Computed values

formula  space group  system  theory  magnetic moment on the Mo atom [μ_B]
cubic Rh  Fm3̄m, #225  foreign Mo atom on the (111) crystal face, unreconstructed stepped (332) surface, 12.3 Å wide terraces, close-packed B steps with triangular microfacets, one first-layer Rh at the step bottom replaced by Mo every 8.0 Å along the step  RPBE on rescaled PBEsol geometries  0.0